Computed values

formula	symmetry	theory	volume [Å^3/atom]
monoclinic Bi4 F2 O5	P2_1	r2SCAN meta-GGA	18
tetragonal Co8 Fe6 Na1 Sb2	P4/mmm	r2SCAN meta-GGA	14